Relaxed structures from a DFT study of these cases:
- a C vacancy with added 3 H near the interface of nitrided SiO2 on the polar faces of 4H-SiC
- a C vacancy near the interface of nitrided SiO2 on the polar faces of 4H-SiC

They can include metastable forms and reference structures, such as a clean host or a free molecule. Learned potentials proposed many of the starting structures, and made any amorphous part.

A periodic cell (C82H6N13O62Si122, charge -1), relaxed in HSE06:
285
Lattice="11.0972 0 0 -0.4268 11.089 0 -0.4669 -0.38 26.8402" pbc="T T T"
C 7.99 0.703 0.554
C 2.033 2.064 0.725
C 3.291 7.294 0.703
C 0.206 7.947 0.691
C 10.131 2.942 0.814
C 6.338 6.521 0.765
N 5.009 1.38 0.939
C 1.217 5.064 0.876
N 8.376 8.787 0.902
N 5.408 9.567 0.884
N 10.546 10.972 0.91
N 7.098 3.612 0.986
N 4.198 4.287 0.988
N 9.249 5.827 1.022
N 2.453 10.251 0.954
Si 9.731 1.135 1.323
Si 5.029 7.856 1.306
Si 1.995 8.552 1.346
Si 10.047 9.289 1.312
Si 7.106 10.007 1.274
Si 1.58 0.325 1.374
Si 6.684 1.906 1.367
Si 3.764 2.592 1.381
Si 0.768 3.337 1.438
Si 2.949 5.519 1.441
Si 8.048 7.079 1.422
Si 4.142 10.76 1.381
Si 8.777 4.14 1.451
Si 5.845 4.78 1.456
Si -0.16 6.252 1.483
C 9.683 1.135 3.216
C 6.713 1.86 3.249
C 4.996 7.775 3.211
C 1.995 8.497 3.234
C 10.127 9.24 3.215
C 7.133 10.03 3.193
C 1.58 0.382 3.254
C 3.716 2.595 3.267
C 0.749 3.34 3.297
C 8.833 4.091 3.311
C 5.858 4.831 3.315
C 2.886 5.565 3.302
C -0.119 6.29 3.326
C 7.98 7.059 3.291
C 4.146 10.735 3.258
Si 6.283 0.144 3.885
Si 3.291 0.873 3.897
Si 0.298 1.612 3.884
Si 8.409 2.356 3.9
Si 5.429 3.092 3.912
Si 2.457 3.831 3.925
Si 10.55 4.564 3.934
Si 7.559 5.332 3.937
Si 4.585 6.066 3.921
Si 1.593 6.785 3.914
Si 9.691 7.541 3.918
Si 6.701 8.301 3.876
Si 3.713 9.007 3.873
Si 0.723 9.739 3.877
Si 8.842 10.489 3.856
C 6.289 0.142 5.773
C 3.295 0.876 5.78
C 0.293 1.619 5.758
C 8.415 2.355 5.784
C 5.434 3.095 5.795
C 2.451 3.834 5.802
C 10.551 4.573 5.806
C 7.559 5.327 5.811
C 4.582 6.065 5.802
C 1.589 6.784 5.79
C 9.691 7.54 5.798
C 6.697 8.285 5.777
C 3.716 9.005 5.769
C 0.729 9.737 5.763
C 8.842 10.482 5.755
Si 1.572 0.384 6.368
Si 9.693 1.114 6.396
Si 6.712 1.862 6.421
Si 3.729 2.599 6.422
Si 0.737 3.337 6.414
Si 8.836 4.087 6.413
Si 5.853 4.825 6.433
Si 2.877 5.563 6.426
Si -0.124 6.306 6.418
Si 7.981 7.053 6.429
Si 4.995 7.788 6.43
Si 2.009 8.504 6.407
Si 10.125 9.261 6.418
Si 7.136 10.002 6.412
Si 4.155 10.734 6.4
C 1.566 0.39 8.214
C 9.694 1.108 8.268
C 6.715 1.867 8.302
C 3.733 2.599 8.296
C 0.738 3.337 8.287
C 8.831 4.093 8.279
C 5.848 4.823 8.316
C 2.879 5.564 8.299
C -0.128 6.312 8.289
C 7.984 7.048 8.316
C 4.992 7.782 8.317
C 2.009 8.496 8.281
C 10.129 9.264 8.306
C 7.138 9.999 8.299
C 4.166 10.736 8.28
Si 2.428 10.253 8.817
Si -0.106 -0.099 8.937
Si 7.993 0.634 8.937
Si 5.01 1.369 8.945
Si 2.03 2.067 8.898
Si 10.097 2.84 8.868
Si 7.136 3.596 8.941
Si 1.165 5.093 8.897
Si 9.273 5.808 8.938
Si 8.424 8.777 8.947
Si 4.141 4.323 8.959
Si 6.272 6.55 8.953
Si 3.281 7.286 8.976
Si 0.306 8.027 8.96
Si 5.432 9.501 8.954
H 1.974 10.204 10.256
C 10.084 2.838 10.713
C -0.135 -0.093 10.837
C 7.993 0.64 10.829
C 5.041 1.392 10.829
C 2.021 2.035 10.754
C 7.151 3.61 10.83
C 1.161 5.097 10.755
C 9.273 5.8 10.835
C 6.271 6.544 10.843
C 8.436 8.775 10.837
C 5.474 9.48 10.844
C 4.141 4.311 10.862
C 3.259 7.258 10.873
C 0.275 8.001 10.862
Si 0.735 3.317 11.15
H 3.068 9.588 11.315
H 3.086 0.032 11.444
Si 9.71 1.147 11.435
Si 6.718 1.887 11.439
Si 8.871 4.069 11.435
Si 7.992 7.048 11.434
Si 3.694 2.569 11.455
Si 5.861 4.818 11.475
Si 2.841 5.537 11.49
Si -0.116 6.274 11.489
Si 4.973 7.759 11.487
Si 10.139 9.28 11.475
Si 7.15 9.999 11.453
Si 4.218 10.743 11.493
Si 1.553 0.33 11.614
Si 1.94 8.515 11.592
C 0.731 3.32 12.876
C 9.725 1.175 13.335
C 6.689 1.886 13.314
C 8.001 7.058 13.3
C 7.124 10.011 13.344
C 3.683 2.596 13.373
C 8.904 4.052 13.353
C 5.903 4.828 13.389
C 2.824 5.491 13.433
C -0.13 6.248 13.446
C 4.967 7.721 13.414
C 10.121 9.31 13.396
C 4.162 10.706 13.404
C 1.957 8.442 13.471
C 1.556 0.432 13.607
Si 0.349 1.849 13.931
Si 8.41 2.361 13.921
Si 2.208 3.729 13.884
Si -0.373 4.386 13.892
Si 7.662 5.33 13.915
Si 8.815 10.557 13.944
Si 6.269 0.16 13.96
Si 3.334 0.877 14.028
Si 5.418 3.122 13.98
Si 4.55 5.96 14.046
Si 9.682 7.58 13.957
Si 6.7 8.265 13.96
Si 3.684 8.975 13.955
Si 1.562 6.706 14.115
Si 0.719 9.737 14.109
C 0.72 3.335 15.191
H 6.717 8.26 15.442
O 7.949 5.45 15.534
O 8.407 2.204 15.565
O 3.501 8.908 15.588
O 8.571 10.749 15.584
N 6.329 0.425 15.705
O 3.66 0.976 15.654
N 5.382 3.11 15.748
O 4.556 5.679 15.693
N 9.514 7.761 15.677
N 1.62 6.75 15.899
N 0.737 9.4 15.86
Si 7.947 0.769 16.189
Si 5.079 1.473 16.293
H 0.704 3.324 16.279
Si 2.131 8.399 16.294
Si 8.982 6.31 16.429
Si 5.01 4.495 16.723
O 10.337 5.425 16.734
Si -0.616 8.748 16.719
Si 0.593 6.231 17.201
O 6.111 5.17 17.721
O 8.211 6.766 17.747
O 7.95 0.878 17.773
O 3.919 3.929 17.831
O 0.008 7.653 17.758
O 2.576 8.388 17.832
O 9.767 9.669 17.848
O 4.934 1.531 17.915
Si 6.87 6.343 18.519
O 1.142 5.633 18.634
Si 4.002 2.586 18.742
O 5.957 7.67 18.7
O 0.28 0.645 18.826
O 2.526 1.967 18.947
Si 10.011 10.466 19.22
Si 7.631 0.381 19.261
O 6.039 10.336 19.306
Si 2.464 8.839 19.354
O 2.063 10.404 19.376
Si 1.725 0.729 19.555
Si 5.534 8.841 19.731
O 9.005 -0.246 19.792
O 7.434 5.81 19.932
Si 0.673 6.373 20.033
O 3.946 8.782 19.985
O 7.405 1.719 20.137
O 10.134 6.213 20.14
O 1.433 7.827 20.107
O 4.603 2.797 20.222
O -0.38 9.821 20.571
Si 8.796 5.51 20.75
O 8.915 3.881 20.853
O 6.216 8.467 21.141
O 1.423 0.872 21.156
Si 7.907 2.7 21.33
O 1.177 5.657 21.405
Si 5.117 2.613 21.736
Si 0.211 10.695 21.825
O 6.537 3.379 21.887
O 5.43 1.077 22.167
O 8.559 6.106 22.225
O 7.619 10.412 22.169
O 8.632 1.835 22.495
Si 6.613 9.206 22.501
O 10.53 0.077 22.77
O 3.986 3.123 22.755
O 1.26 9.935 22.801
Si 8.973 0.335 23.003
Si 1.284 5.779 23.004
O 5.331 9.819 23.259
O 7.334 8.146 23.436
Si 5.29 0.241 23.544
O 1.836 4.372 23.541
Si 7.727 6.596 23.495
O 2.327 6.921 23.459
O 6.397 5.697 23.688
O -0.101 6.112 23.754
O 3.732 0.218 23.885
Si 3.185 3.665 24.037
Si 2.035 10.368 24.161
O 8.626 0.019 24.569
O 4.579 7.317 24.669
O 6.15 0.869 24.783
O 4.195 4.684 24.779
Si 5.287 5.868 24.837
O 8.638 6.538 24.808
Si 2.986 7.528 24.794
O 2.558 9.059 24.923
O 1.513 0.146 25.129
O 2.648 2.541 25.068
Si 10.121 6.05 25.113
O -0.046 2.174 25.227
O 8.28 2.363 25.361
Si 7.609 0.865 25.523
O 9.972 4.472 25.482
Si 1.429 1.663 25.693
Si 9.738 2.913 25.842
O 2.549 6.721 26.137
O -0.298 7.143 26.137
O 6.099 5.886 26.222
H 0.791 4.692 26.627
